Computed values

Within HSE06 on r2SCAN geometries, an O atom (bonded to 2 In and 1 Ga; to 2 In and 2 Ga without the defect; 3.27 Å from the defect) at an O vacancy (charge +2; the missing O was bonded to 1 Ga and 3 Zn; nearest metals Zn at 2.1 Å, Zn at 2.6 Å, Zn at 2.7 Å, Ga at 2.9 Å and In at 3.5 Å) in amorphous InGaZnO4 (remark: such values missed their lab check; a learned potential made the glass) is found to have a ¹⁷O quadrupole coupling C_Q (eQV_zz/h) of 4.63 MHz.
the aqueous cleavage of the Si-O bond of Si(OSiH3)2(OCH3)-OSiH3 (a cluster model of SiO2) by HF (3 further explicit waters, etchant at 1 mol/L, associative path) was studied in r2SCAN-D4/SMD//B3LYP-D4 (remark: this method missed its lab check), where its ΔG of the reactant complex vs. separated reactants (25 °C) equals 26.8 kJ/mol, its relative Gibbs energy of TS1 (Si-F bond forming and H transfer, 25 °C, separated reactants taken as zero) equals 58.8 kJ/mol, its ΔG of the first intermediate (adduct) vs. separated reactants at 25 °C equals 43.3 kJ/mol, its Gibbs free energy change from the separated reactants to the second intermediate, an adduct, at 25 °C equals 44.4 kJ/mol and its relative free energy of the product complex (PC) at 25 °C, with the sum of the isolated reactants set to zero equals 26.5 kJ/mol.
Within DFT-r2SCAN, interstitial Ti in Al2 Ti1 (Cmmm) (with the a axis shorter than b) (remark: not checked against measurements; a lower path may exist; uses lower magnetic states in which it wasn't relaxed) is found to have a migration volume ΔV_m (∥ a) of -0.9 Å³, a Vineyard prefactor for migration along a of 21 THz and a magnitude of the imaginary frequency at the saddle point for migration along a of 2.8 THz.
Within DFT-HSE06, In-site Mg near the a-HfO₂/a-In₂O₃ interface (3.0 Å into the amorphous In2O3 from interface 1) (remark: one site in one model; a metastable level; the glass itself may hold the carrier; this method missed its lab check) is found to have a 0/-1 trap level above the valence band edge of amorphous In₂O₃ of 0.82 eV.
Within DFT-r2SCAN, As_N at the (10-10) IDB* inversion domain boundary in Al1 N1 (P6₃mc) (charge 0) is found to have a Bader charge on As at the site closest to the fault plane of -2.33 e, a nearest-neighbor distance of As on the site nearest the fault plane of 2.208 Å, a net atomic charge of As from Bader analysis, far from the fault of -2.31 e, a d_NN(As) far from the fault of 2.224 Å and a ΔV_rel at a site remote from the fault plane of 17.7 Å³.
Within r2SCAN+rVV10, siloxane-bridged α-quartz SiO₂(0001) with 4.9 HF/nm² adsorbed on the bare surface (1.44 nm² cell) (remark: a rebuilt layer, which a real surface needn't reach; from a provisional projection) is found to have an ICOHP_avg,before of retained Si–O back bonds for surface Si that ends up bonded to 1 added F of -9.14 eV and a mean ICOHP of remaining silicon–oxygen back bonds after the modification at surface Si attached to 1 added F of -9.21 eV.
Within harmonic transition-state theory on optB88-vdW//rev-vdW-DF2, Nb(CH₃)₃* dissociation to Nb(CH₃)₂* + CH₃* on NbSi₂(10-12)-Si (remark: the same calculation in rev-vdW-DF2 missed its lab check on barriers; a bond is so stretched that an adsorbate may be little more than its pieces; an earlier saddle may be higher; only an estimate, as no saddle converged) is found to have a log₁₀(k_−1/s⁻¹), reverse step, per site with θ = 1 for each reacting adsorbate, T = 300 °C of 5.4.
A Te atom (bonded to 2 C) of gaseous bis(tert-butyl)tellurium (Te(tBu)2) (isolated molecule) was studied in HSE06 ΔSCF on r2SCAN+rVV10 geometries (remark: its lab check passed, but lacked some of these elements; its calibration, in a metal, may not carry over), where its binding energy E_b of the tellurium 3d5/2 level with respect to the vacuum level on a scale anchored to one measured peak equals 578.74 eV.